DFT results

RPBE run on isolated Cu adatom on 2 ML of pseudomorphic Au on Ru(0001) (remark: the same calculation in r2SCAN+rVV10 missed its lab check on metal adatoms; the added element's arrangement is assumed) finished: adatom adsorption energy, E_ads = E(slab+atom) − E(slab) − E(atom) = -2.348 eV
r2SCAN+rVV10 run on one Co adatom on pseudomorphic 2 ML Co/Cu(111) (remark: this method missed its lab check on metal adatoms; the added element's arrangement is assumed) finished: adatom adsorption energy, E_ads = E(slab+atom) − E(slab) − E(atom) = -4.015 eV